DFT results

* ferroelectric o-phase (Pca21) Hf0.5Zr0.5O2 (111) layer between two grounded Ru (0001) contacts, 6 cation planes thick, ordered alloy, hcp Ru strained to fit the film, abrupt single-domain model, polarization counted from cubic fluorite, with 1/2 O added for each outermost cation at its top interface: TASK on r2SCAN+rVV10 geometries (remark: not checked against measurements; such voltages were far off in lab checks, mostly with the wrong sign) built-in voltage (top electron barrier minus bottom, at zero displacement field) 0.44 V
* ferroelectric o-phase (Pca21) Hf0.5Zr0.5O2 (001) layer between two grounded Mo (110) contacts, 8 cation planes thick, ordered alloy, bcc Mo strained to fit the film, abrupt single-domain model, polarization counted from cubic fluorite, with Ta in place of all the outermost cations and 1/2 O added for each outermost cation at its top interface: LDA on r2SCAN+rVV10 geometries (remark: not checked against measurements; such voltages were far off in lab checks, mostly with the wrong sign) built-in voltage (top electron barrier minus bottom, at zero displacement field) 0.12 V
* BaTiO3(001) thin-film capacitor (polar tetragonal P4mm phase) with Ir-terminated IrAl(001) electrodes at zero bias (short circuit), 16 cation planes thick, ending in TiO2 below and BaO above, CsCl-type IrAl strained to fit the film, abrupt single-domain model: LDA on r2SCAN+rVV10 geometries (remark: not checked against measurements; the electrode is strained by up to 6.2%; a band edge may be pinned at the Fermi level; carriers spilled into the film in r2SCAN+rVV10, so barriers and fields reflect a pinned band edge, not the interface; such voltages were far off in lab checks, mostly with the wrong sign) built-in voltage (top electron barrier minus bottom, at zero displacement field) 0.10 V
* a shorted capacitor of wurtzite Al0.67Sc0.33N (0001) between Pt(111) electrodes, 8 cation planes thick, ordered alloy with zigzag chains of the rarer cation, fcc Pt strained to fit the film, abrupt single-domain model, with 1/3 N removed for each outermost cation at its top interface: LDA on r2SCAN+rVV10 geometries (remark: not checked against measurements; a band edge may be pinned at the Fermi level; such voltages were far off in lab checks, mostly with the wrong sign) built-in voltage (top electron barrier minus bottom, at zero displacement field) -0.92 V
* ferroelectric o-phase (Pca21) Hf0.5Zr0.5O2 (001) layer between two grounded W (110) contacts, 8 cation planes thick, ordered alloy, bcc W strained to fit the film, abrupt single-domain model, polarization counted from cubic fluorite, with 1/6 O removed for each outermost cation at its top interface: LDA on r2SCAN+rVV10 geometries (remark: not checked against measurements; such voltages were far off in lab checks, mostly with the wrong sign) built-in voltage (top electron barrier minus bottom, at zero displacement field) -0.08 V
* a shorted capacitor of polar (Pca21) Hf0.5Zr0.5O2 (001) between Ti-ended TiN(111) electrodes, 8 cation planes thick, ordered alloy, rock-salt TiN strained to fit the film, abrupt single-domain model, polarization counted from cubic fluorite, with 1/6 O added for each outermost cation at its top interface: LDA on r2SCAN+rVV10 geometries (remark: not checked against measurements; sensitive to spin; such voltages were far off in lab checks, mostly with the wrong sign) built-in voltage (top electron barrier minus bottom, at zero displacement field) 0.11 V
* wurtzite-phase Al0.67Sc0.33N(0001) layer between two molybdenum (110) contacts held at the same potential, 8 cation planes thick, ordered alloy with zigzag chains of the rarer cation, bcc Mo strained to fit the film, abrupt single-domain model, with 1 N added for each outermost cation at its top interface: RPBE on r2SCAN+rVV10 geometries (remark: not checked against measurements; an electrode reconstructed; such voltages were far off in lab checks, mostly with the wrong sign) built-in voltage (top electron barrier minus bottom, at zero displacement field) 0.81 V
* tetragonal-phase (P4mm) PbTiO3(001) with SrO-terminated SrRuO3(001) top and bottom contacts shorted together, 17 cation planes thick, ending in TiO2, cubic perovskite SrRuO3 strained to fit the film, abrupt single-domain model, with Zr in place of all the outermost cations at its top interface: PBEsol on r2SCAN+rVV10 geometries (remark: not checked against measurements; sensitive to spin; a band edge is near the Fermi level in r2SCAN+rVV10, so carriers may spill into the film; carriers spilled into the film in r2SCAN+rVV10, so barriers and fields reflect a pinned band edge, not the interface; such voltages were far off in lab checks, mostly with the wrong sign) built-in voltage (top electron barrier minus bottom, at zero displacement field) -0.21 V